An In_Sn center in Zr₅Sn₃Si (No. 193) (1 in 12) was studied in HISS, where its electronic DOS in a window of about ±0.4 eV centered on the Fermi energy equals 0.467 states/eV per atom.
Within r2SCAN+rVV10, Sc₄Pt₃Ge (No. 25) is found to have an electronic DOS in a window of about ±0.4 eV centered on the Fermi energy of 0.643 states/eV per atom.
Within optPBE-vdW, TaNi₃ (No. 223) is found to have an electronic DOS in a window of about ±0.4 eV centered on the Fermi energy of 0.841 states/eV per atom.
Within HSE06, a Va_Hf⁰ center in Hf₂Nb₂VC₅ (No. 166) (40-atom cell) is found to have an electronic DOS in a window of about ±0.4 eV centered on the Fermi energy of 0.202 states/eV per atom.
Within r2SCAN+rVV10, La₃Pt₂NiIn₃ (No. 189) is found to have an electronic DOS in a window of about ±0.4 eV centered on the Fermi energy of 0.654 states/eV per atom.
A neutral Pd vacancy in Sc2PdAg (Fm-3m) (32-atom cell) was studied in r2SCAN, where its electronic DOS in a window of about ±0.4 eV centered on the Fermi energy equals 0.767 states/eV per atom.
Pd₇Te (No. 225) was studied in HSE06, where its electronic DOS in a window of about ±0.4 eV centered on the Fermi energy equals 0.918 states/eV per atom.
Within BLYP, Pt₄Cu (No. 12) (remark: doubtful: the average over energy may be far from the value at the Fermi level itself, and can even change the other way) is found to have an electronic DOS in a window of about ±0.4 eV centered on the Fermi energy of 1.102 states/eV per atom.